r²SCAN run on BaZnSi [P6_3/mmc] finished: spin polarisation of the current, negative for the minority spin = 0.00 %, lowest plasma frequency of any direction = 1.20 eV, highest plasma frequency of any direction = 2.31 eV, resistivity times mean free path = 58.4 10⁻¹⁶ Ω m², resistivity times mean free path, along the best axis = 45.3 10⁻¹⁶ Ω m², resistivity times mean free path, along the worst axis = 138.2 10⁻¹⁶ Ω m²
r2SCAN+rVV10 run on KAg3S2 (110) surface [Fd-3m] (remark: perhaps lowered by a distortion) finished: surface energy = 0.44 J/m2
r²SCAN run on LaMg4Tl2 [P42/mnm] finished: net magnetic moment = 0.00 μB/atom
r²SCAN run on Fe3CoGa [Cm] finished: bulk modulus = 165 GPa